Sr$_{2}$HfO$_{4}$ (P4$_{2}$/ncm) / TASK / calculated excess of the least direct gap over the band gap in TASK 0.09 eV
InAlTe3 (Cc) / TASK / calculated excess of the least direct gap over the band gap in TASK 0.17 eV
SrCaMgAs2 (Cmc21) / TASK / calculated excess of the least direct gap over the band gap in TASK 0.25 eV
Cd$_{2}$GeS$_{4}$ (I$\bar{4}$) / TASK / calculated excess of the least direct gap over the band gap in TASK 0.03 eV
orthorhombic MgSnN$_{2}$ / TASK / calculated excess of the least direct gap over the band gap in TASK 0.00 eV
Cd2SnSe4 (I-4) / TASK / calculated excess of the least direct gap over the band gap in TASK 0.00 eV
AgZnGaS$_{3}$ (Cm) / TASK / calculated excess of the least direct gap over the band gap in TASK 0.05 eV
AgCd$_{2}$BS$_{4}$ (Pmn2$_{1}$) / TASK / calculated excess of the least direct gap over the band gap in TASK 0.01 eV
MgZnS$_{2}$ (P$\bar{4}$m2) / TASK / calculated excess of the least direct gap over the band gap in TASK 0.00 eV
Sr2Sn (Pnma) / TASK / calculated excess of the least direct gap over the band gap in TASK 0.00 eV
Rb$_{3}$Ag$_{3}$As$_{2}$ (R$\bar{3}$m) / TASK / calculated excess of the least direct gap over the band gap in TASK 0.00 eV
CuAl3P2Te2 (P-4m2) / TASK / calculated excess of the least direct gap over the band gap in TASK 0.03 eV
CaMg$_{5}$P$_{4}$ (P$\bar{3}$m1) / TASK / calculated excess of the least direct gap over the band gap in TASK 0.98 eV
GaSCl (Pca2$_{1}$) / TASK / calculated excess of the least direct gap over the band gap in TASK 0.00 eV
Cu$_{2}$B$_{2}$SeS$_{3}$ (C2) / TASK / calculated excess of the least direct gap over the band gap in TASK 0.00 eV
Ga$_{2}$AlAsTe$_{3}$ (P1) / TASK / calculated excess of the least direct gap over the band gap in TASK 0.24 eV
Sr$_{2}$P$_{2}$Se$_{6}$ (P2$_{1}$/c) / TASK / calculated excess of the least direct gap over the band gap in TASK 0.00 eV
Ca$_{3}$Al$_{3}$N$_{5}$ (P$\bar{1}$) / TASK / calculated excess of the least direct gap over the band gap in TASK 0.01 eV
RuSbS (P2$_{1}$/c) / TASK / calculated excess of the least direct gap over the band gap in TASK 0.31 eV
ZnBe$_{3}$Te$_{4}$ (P$\bar{4}$3m) / TASK / calculated excess of the least direct gap over the band gap in TASK 0.00 eV
ThTiO$_{4}$ (I4$_{1}$/a) / TASK / calculated excess of the least direct gap over the band gap in TASK 0.08 eV
Sr$_{2}$InF$_{7}$ (P2$_{1}$/c) / TASK / calculated excess of the least direct gap over the band gap in TASK 0.01 eV
α-Ga$_{4}$GeO$_{8}$ / TASK / calculated excess of the least direct gap over the band gap in TASK 0.01 eV
CuPS$_{3}$ (P4$_{2}$/mnm) / TASK / calculated excess of the least direct gap over the band gap in TASK 0.09 eV
Ba3ZnO4 (R-3c) / TASK / calculated excess of the least direct gap over the band gap in TASK 0.08 eV
In$_{4}$SnSe$_{4}$ (Pa$\bar{3}$) / TASK / calculated excess of the least direct gap over the band gap in TASK 0.00 eV
Mg$_{3}$MoN$_{4}$ (Pmn2$_{1}$) / TASK / calculated excess of the least direct gap over the band gap in TASK 0.06 eV
Cu$_{2}$MgIn$_{2}$S$_{5}$ (Cm) / TASK / calculated excess of the least direct gap over the band gap in TASK 0.00 eV
defect chalcopyrite ZnGa$_{2}$Te$_{4}$ / TASK / calculated excess of the least direct gap over the band gap in TASK 0.11 eV
CuSc$_{5}$S$_{8}$ (F$\bar{4}$3m) / TASK / calculated excess of the least direct gap over the band gap in TASK 0.00 eV
CuGa$_{2}$AsTe$_{2}$ (I$\bar{4}$m2) / TASK / calculated excess of the least direct gap over the band gap in TASK 0.00 eV
Cd4ZnO5 (I-4) / TASK / calculated excess of the least direct gap over the band gap in TASK 0.00 eV